a dielectric-dependent hybrid with spin–orbit coupling gives the interface of KTa$_{0.5}$Sb$_{0.5}$O$_{3}$ with Y$_{0.5}$Bi$_{0.5}$ScO$_{3}$, strained to NdScO$_{3}$ (001) (remark: this method failed a lab check: barrier for electrons) a CBO (Y$_{0.5}$Bi$_{0.5}$ScO$_{3}$ relative to KTa$_{0.5}$Sb$_{0.5}$O$_{3}$) of 0.561 eV.
a dielectric-dependent hybrid with spin–orbit coupling predicts that the interface of CaZrO$_{3}$ with CaHfO$_{3}$, strained to KTaO$_{3}$ (001) has a VBO (CaZrO$_{3}$ relative to CaHfO$_{3}$) of -0.053 eV, a computed E$_{g}$(CaZrO$_{3}$) of 6.178 eV and a computed E$_{g}$(CaHfO$_{3}$) of 6.695 eV.
r2SCAN+rVV10 predicts that the IrO$_{2}$ (110)/PdSe$_{2}$ monolayer junction has an unrelaxed interfacial cleavage energy of 0.957 J/m2, an interfacial spacing of 1.742 angstrom, a contact work function of 6.044 eV and a ΔE$_{vac}$ on adding the sheet of -0.959 eV.
r2SCAN+rVV10 with HSE06 band edges predicts that a L21 Co$_{2}$FeAl (110)/orthorhombic PbZrO$_{3}$ (001) Schottky contact (remark: this method failed a lab check: a barrier's change between two metals on one substrate) has an n-type barrier height of 0.90 eV and a p-type barrier height of 2.64 eV.
r2SCAN with HSE06 band edges gives ErAs on InAlP2(110) (remark: this method failed a lab check: a barrier's change between two contacts on one III–V crystal; this method failed a lab check: a barrier's change between two nitrides or other such compounds on Si or Ge; 4f levels left out) an n-type barrier height of 1.22 eV and a p-type barrier height of 1.01 eV.
r2SCAN+rVV10 gives the cubic SrF$_{2}$ (110)/fcc Au (110) interface (remark: this method missed its lab check) a static dielectric constant κ of the film's parent bulk crystal perpendicular to the interface of 6.49 and an ion-clamped dielectric constant of the film's bulk crystal perpendicular to the film plane of 2.18.
DFT (r2SCAN) predicts that Ir3Sb on amorphous HfO2 (remark: a learned potential made the glass; this method failed a lab check: effective work function on HfO₂) has an effective work function of 4.782 eV.
r2SCAN+rVV10 predicts that the orthorhombic ZrPtGe (101)/α-GaGeTe (0001) interface (remark: this method failed a lab check: work of separation) has an ideal work of separation (W$_{sep}$) of 0.75 J/m2.
a dielectric-dependent hybrid with spin–orbit coupling gives the interface of Ba$_{0.5}$Pb$_{0.5}$ZrO$_{3}$ with Ba$_{0.5}$Sr$_{0.5}$Hf$_{0.75}$Sn$_{0.25}$O$_{3}$, strained to Ba$_{0.5}$Sr$_{0.5}$Hf$_{0.75}$Sn$_{0.25}$O$_{3}$ (001) (remark: this method failed a lab check: barrier for electrons) a CBO (Ba$_{0.5}$Sr$_{0.5}$Hf$_{0.75}$Sn$_{0.25}$O$_{3}$ relative to Ba$_{0.5}$Pb$_{0.5}$ZrO$_{3}$) of 1.179 eV.
r2SCAN with HSE06 band edges predicts that the Zr$_{2}$Cu/Si (111) contact (remark: this method failed its lab check) has an n-type barrier height of 0.24 eV and a p-type barrier height of 0.88 eV.
r2SCAN+rVV10 predicts that the orthorhombic PtSi (100)/trigonal Mg$_{3}$Nb$_{6}$O$_{11}$ (10$\bar{1}$0) interface (remark: this method failed a lab check: work of separation) has an ideal work of separation (W$_{sep}$) of 2.17 J/m2.
r2SCAN with HSE06 band edges gives the Nb$_{3}$Ir/ZnO (10$\bar{1}$0) contact (remark: this method failed its lab check) an n-type barrier height of -0.14 eV and a p-type barrier height of 2.64 eV.
r2SCAN+rVV10 with HSE06 band edges predicts that the trigonal Te (10$\bar{1}$0)/cubic Ge (100) interface has a VBO (Te relative to Ge) of -0.16 eV and a CBO (Te relative to Ge) of -0.42 eV.
DFT (r2SCAN) predicts that a crystalline Mo$_{3}$AlC$_{4}$/a-Al$_{2}$O$_{3}$ gate stack, with 2 interfacial O atoms per nm² (remark: a learned potential made the glass; this method failed its lab check) has an effective work function of 3.981 eV.
r2SCAN+rVV10 with HSE06 band edges gives a tetragonal FePt (001)/orthorhombic BaTiO$_{3}$ (100) Schottky contact (remark: this method failed a lab check: a barrier's change between two metals on one substrate) an n-type barrier height of 0.84 eV and a p-type barrier height of 2.67 eV.
r2SCAN+rVV10 predicts that the cubic Sc$_{3}$InN (110)/CdSb-type ZnAs (010) interface (remark: this method failed a lab check: work of separation) has an ideal work of separation (W$_{sep}$) of 1.90 J/m2.
HSE06 with spin–orbit coupling gives the interface of In$_{0.875}$Al$_{0.125}$P$_{0.3125}$Sb$_{0.6875}$ with ZnCdTe (Zn fraction 0.8125), strained to CdSe$_{0.5}$Te$_{0.5}$ (110) a VBO (In$_{0.875}$Al$_{0.125}$P$_{0.3125}$Sb$_{0.6875}$ relative to Zn$_{0.8125}$Cd$_{0.1875}$Te) of 0.455 eV and a computed E$_{g}$(Zn$_{0.8125}$Cd$_{0.1875}$Te) of 1.508 eV.
r2SCAN+rVV10 with dielectric-dependent hybrid r2SCAN band edges predicts that the chalcopyrite AgInTe$_{2}$ (110)/cubic InSb (110) interface (remark: not checked against measurements) has a VBO (AgInTe$_{2}$ relative to InSb) of -0.47 eV and a CBO (AgInTe$_{2}$ relative to InSb) of 0.38 eV.
r2SCAN+rVV10 gives the α-Pt$_{2}$Si (112)/CsCl-type TlCl (100) interface a minimum atom–atom distance between film and substrate of 2.78 angstrom and an interface dipole (ID) of 1.16 eV.
r2SCAN with HSE06 band edges predicts that the ErPt$_{3}$/SiGe (100) contact (remark: this method failed its lab check; 4f levels left out) has an n-type barrier height of 0.76 eV and a p-type barrier height of 0.27 eV.
r2SCAN+rVV10 gives the hexagonal Na$_{3}$Sb (0001)/rhombohedral InSe (0001) interface an ideal work of separation (W$_{sep}$) of 0.28 J/m2, a minimum atom–atom distance between film and substrate of 2.98 angstrom and an interface dipole (ID) of -1.13 eV.
r2SCAN with HSE06 band edges gives YGe on Si(111) an n-type barrier height of 0.39 eV and a p-type barrier height of 0.73 eV.
r2SCAN+rVV10 gives the rock-salt LiI (100)/cubic RuSi (100) interface an ideal work of separation (W$_{sep}$) of 0.69 J/m2, a minimum atom–atom distance between film and substrate of 2.75 angstrom and an interface dipole (ID) of -0.46 eV.
hybrid DFT (HSE06) gives the NiGe(101)/Ge(111) interface (remark: an idealized interface; the same calculation in r2SCAN failed its lab check) an n-type Schottky barrier height of 0.46 eV and a hole barrier height of 0.29 eV.